DFT results

an adlayer of OH on Si-terminated TiSi(210) (axes b < c < a), 0.97 nm² cell by r2SCAN+rVV10//rev-vdW-DF2 (remark: not checked against measurements; the surface itself rearranges; lies above a mixture of thinner and denser layers in rev-vdW-DF2) => average formation energy per adsorbate at a coverage of 14.4 nm⁻², relative to gas-phase H₂O and H₂ -0.93 eV
additional tungsten atom in the amorphous Ti₃₅Al₁₅N₅₀ matrix, geometry-optimized from the largest cavities, site average by r2SCAN (remark: a learned potential made the glass) => W Bader charge in the transition state for the lowest-barrier migration hop 0.62 e, Bader atomic volume of W at the saddle point of the lowest-barrier jump 19.0 Å³, on-site magnetic moment of tungsten at the saddle point of the lowest-activation-energy hop 0.3 μ_B, minimum W–neighbour separation at the saddle point of the most facile hop 1.99 Å
amorphous SiOCN with 11% H (modelled as Si40O40N18C10H14), reaction Si-N + NH3 → Si-NH2 + H-N of one molecule with one Si-N bond, at one 1.73 Å bond picked as typical, with the attacked Si bonded to 2 O, 1 N and 1 C, and the leaving N to 3 Si at angles of 116° and 118° to the bond by PBE0-D3(BJ) on r2SCAN+rVV10 geometries (remark: the glass is a bond-switching model; the attacked bond doesn't fully break; a higher saddle may lie on the way) => computed Eg(Γ) at the transition state 6.28 eV
monoclinic (P21/c) Hf0.5Zr0.5O2 with Mg on 3.12% of the cation sites and W on 3.12% of the cation sites, stress-free, one quasi-random Hf15Zr15MgWO64 cell by HSE06 (remark: not checked against measurements) => orientationally averaged ε∞ 4.41
SiClF* decomposition to SiCl* + F* on the Si termination of C49-TiSi₂(021) in the a < c < b cell setting by rev-vdW-DF2 (remark: this method missed its lab check) => activation energy from the adsorbed reactant 0.84 eV
polar o-ZrO₂ with 6.25% of the cations replaced by Ce, biaxially strained (-3%) (111) film, single Zr₃₀Ce₂O₆₄ SQS, coherent polarization reversal, O-crossing path through Pbcm (cation planes traversed) by HSE06 on r2SCAN+rVV10 geometries (remark: not checked against measurements) => ferroelectric switching barrier 137.5 meV per formula unit
Na2Tl [C2221], r2SCAN structure, axes a < c < b by r2SCAN+SOC (remark: its Fermi surface is small, so slight doping could change this greatly) => ρ₀λ product along a (constant mean free path approximation) 119 ×10⁻¹⁶ Ω m², ρ₀λ product along b (constant mean free path approximation) 178 ×10⁻¹⁶ Ω m², c-axis ρ₀λ figure of merit in the constant-mean-free-path approximation 170 ×10⁻¹⁶ Ω m², ρ·λ (constant-MFP model, with ρ taken as 3/Tr σ) 151 ×10⁻¹⁶ Ω m²
substitutional F on the O site in amorphous In-Zn-O (In:Zn = 1:5) by HSE06 (relaxed in HSE06) (remark: a learned potential made the glass; not checked against measurements; the sites that gave a value needn't be typical) => width (standard deviation) of the distribution over sites of V_O filling energies (from half a molecule of F₂, charge going from 0 to +1, EF = E_CBM) 0.15 eV, width (standard deviation) of the distribution over sites of V_O filling energies (from half a molecule of F₂, charge going from +2 to +1, EF = E_CBM) 0.39 eV
amorphous InGaZnO4 of low density (5.24 g/cm³), O atom (bonded to 2 In, 1 Ga and 1 Zn at 1.93 to 2.26 Å), defect-free, quenched sample 5 by r2SCAN (remark: such values missed their lab check; a learned potential made the glass) => ¹⁷O C_Q 2.41 MHz, asymmetry ηQ of the quadrupole coupling tensor 0.63
gas-phase dissociative ionization e⁻ + SiH3(NEtMe) → SiH3 + NEtMe⁺ (rearranged) + 2 e⁻ by ωB97M-V//ωB97X-D3(BJ) (remark: not checked against measurements) => thermodynamic energy threshold E_thr at 0 K 8.99 eV
atomic Ru adsorbed on the Al-terminated (001) facet of Ru₂Al₃ (structure type Os₂Al₃), non-reconstructed surface, lowest-γ termination by r2SCAN + transition-state theory with r2SCAN vibrations (remark: this method missed its lab check on pure metals' adatoms; uses lower magnetic states in which it wasn't relaxed) => lg D_defect (D in cm²/s, 300 °C) -14.1, decimal logarithm of the thickness-weighted surface mass diffusivity δD in cm³/s at 100 °C in the stoichiometric crystal -58.4, decimal logarithm of the thickness-weighted surface mass diffusivity δD in cm³/s at 300 °C in the stoichiometric crystal -41.3, decimal logarithm of the thickness-weighted surface mass diffusivity δD in cm³/s at 400 °C in the stoichiometric crystal -36.6
diamond cubic Si, Sn_Si–Hᵢ center, spin-polarized, total moment 1 μB at charge state 0 and 0 μB at charge state -1 by DD-r2SCAN (remark: one charge is never the lowest (negative U); from an extrapolated curve; such barriers missed their lab check, and real ones can be far lower) => classical barrier for hole capture at charge state -1 (configuration-coordinate diagram) 1.37 eV